First-principles data

Compound & Symmetry & System & Theory & Result & experiment \\
\hline
H₂SeSn₂ & C2/m, No. 12 & - & DFT-LDA & lowest optical phonon frequency at Γ (imaginary shown as negative) 37.92 cm⁻¹ & - \\
cubic La2O3 & Ia-3 & +0.8% biaxial strain in the (111) plane & r²SCAN & lowest optical phonon frequency at Γ (imaginary shown as negative) 76.29 cm⁻¹; ⟨ε∞⟩ 3.983; isotropically averaged refractive index n(λ → ∞) 1.996; signed birefringence (nε − nω) 0.005 & unstrained La2O3 (P-3m1): electronic permittivity 4 (refractive index squared), refractive index 1.89 (at 2000 nm) \\
Ge2CO6 & C222 & - & r2SCAN+rVV10 & lowest optical phonon frequency at Γ (imaginary shown as negative) -189.2 cm⁻¹ & - \\
low quartz (O₂Si) & - & +2% equibiaxial strain in (0001) & r2SCAN+D3(BJ)-ATM & lowest optical phonon frequency at Γ (imaginary shown as negative) 123.4 cm⁻¹; ⟨ε∞⟩ 2.362; isotropically averaged refractive index n(λ → ∞) 1.537; signed birefringence (nε − nω) 0.003 & unstrained O2Si (quartz, P3121): refractive index 1.544 (optical frequencies), size of the birefringence 0.009 (amethyst quartz); unstrained O2Si (α-quartz, P3121): electronic permittivity 2.4 \\